formula; symmetry; system; functional; remark; D(E) averaged from about 0.4 eV below to about 0.4 eV above E_F [states/eV per atom]
AlRu2Nb2; No. 12; -; HSE06; -; 0.500
AgLa4Mg3; No. 123; Pd(Ag) defect, 1/4 substitution; PBEsol; -; 0.989
GaZn3Cu4La2; No. 115; neutral Ga(i) defect, 30-atom supercell; HSE06; -; 0.445
WNaCs2F6; No. 225; Rb(Cs) defect, 1/6 substitution; r2SCAN+SOC; doubtful: the average over energy may be far from the value at the Fermi level itself, and can even change the other way; 0.625
SnPd2; No. 189; neutral V(Sn) defect (9-fold site), 27-atom supercell; r2SCAN; -; 0.382
Au4In2Sb; P21/m; -; mBEEF; -; 0.391
Ir3PtGe4; Pm; neutral Pt vacancy, 32-atom cell; HSE06; -; 0.280
Zr7C2N5; No. 2; P(N) defect (site 1 of 3), 1/10 substitution; PBEsol; -; 0.301
ZrTaC2; R-3m; -; r2SCAN; -; 0.245
InSc2MgN; No. 123; neutral H(i) defect, 30-atom supercell; BEEF-vdW; -; 0.269
Nb5Ta2; No. 12; Sn(Nb) defect (next to 9 Nb and 5 Ta), 1/20 substitution; MS-B86bl; -; 1.195
Pt2S3; No. 166; Rh(Pt) defect (3-fold site), 1/12 substitution; r2SCAN+rVV10; -; 0.232